Calculated properties

RhTaO₄ (space group P2/c, monoclinic), (001) surface plane, 10.2 Å film
functional: HSE06
ionisation energy: 6.88 eV

ScTaO4 (space group P2/m), sheet, 1 layer
functional: TASK
ionisation energy: 8.35 eV

InGa₅TeSe₅, neutral In antisite on the Ga site (site 1 of 5) in a sheet, 36-atom cell
functional: HISS
remark: doubtful
ionisation energy: 6.27 eV

hafnium zirconate (space group I4₁/amd, tetragonal), (110) surface plane, 7.1 Å film
functional: r2SCAN
ionisation energy: 5.48 eV

scheelite scandium orthovanadate, (001) surface plane, 10.5 Å film
functional: r2SCAN
ionisation energy: 8.12 eV

NaBGeO4 (space group I-4), (100) surface, 12.1 Å film
functional: mBEEF
ionisation energy: 6.88 eV

MgLuAlO4 (space group R3m), (11-20) surface, 8.4 Å film
functional: optB88-vdW
ionisation energy: 5.54 eV

Ag₂TeI₆ (space group P3̄1m, trigonal), two-dimensional crystal, 1 layer
functional: rVV10
ionisation energy: 5.91 eV